Within r2SCAN, Pr2O2S [P-3m1] is found to have a shear modulus of 58 GPa and a Young's modulus of 147 GPa.

Lu4Ni2PbGe4 [C2/m] was studied in r2SCAN, where its shear modulus equals 50 GPa and its Young's modulus equals 129 GPa.

Within r²SCAN+rVV10, kesterite-type Cu₂HgSe₄Sn is found to have a shear modulus of 21 GPa and a Young's modulus of 57 GPa.

Within r2SCAN, hexagonal Al₆FeGa₂ [P6̄2m] is found to have a shear modulus of 48 GPa and a Young's modulus of 123 GPa.

Within r²SCAN+U, MgMo2O4 [Pnma] is found to have a shear modulus of 63 GPa and a Young's modulus of 167 GPa.

monoclinic C₃Hf₂Zr₂ [C2/c] was studied in r2SCAN, where its shear modulus equals 137 GPa and its Young's modulus equals 328 GPa.

Within r2SCAN, hexagonal MoN₂Zr [P6₃/mmc] is found to have a shear modulus of 124 GPa and a Young's modulus of 326 GPa.

La3Ni3Si [C2/m] was studied in r2SCAN, where its shear modulus equals 10 GPa and its Young's modulus equals 30 GPa.

Within r²SCAN+rVV10, YPS4 [I41/acd] is found to have a shear modulus of 26 GPa and a Young's modulus of 66 GPa.

Within r2SCAN, orthorhombic CeIn₂Pd₃ [Pnma] is found to have a shear modulus of 31 GPa and a Young's modulus of 85 GPa.

Within r2SCAN, WSiO5 [Pnma] is found to have a shear modulus of 72 GPa and a Young's modulus of 188 GPa.

Within r²SCAN+rVV10, monoclinic KPb₄Se₅ [C2/m] is found to have a shear modulus of 18 GPa and a Young's modulus of 47 GPa.

Within r2SCAN, tetragonal B₂Ir₅Sc₂V [P4/mbm] is found to have a shear modulus of 121 GPa and a Young's modulus of 313 GPa.

cubic Ga₂HgO₄ [Fd3̄m] was studied in r²SCAN+rVV10, where its shear modulus equals 49 GPa and its Young's modulus equals 134 GPa.

orthorhombic Er₃GaS₆ [Pnnm] was studied in r2SCAN, where its shear modulus equals 48 GPa and its Young's modulus equals 122 GPa.

Within r2SCAN, orthorhombic Al₂CaNi₃ [Cmmm] is found to have a shear modulus of 60 GPa and a Young's modulus of 154 GPa.